Computed values

Within r2SCAN meta-GGA, Cd4NaP3 [R-3m] is found to have an electron effective mass of 0.08 m_0.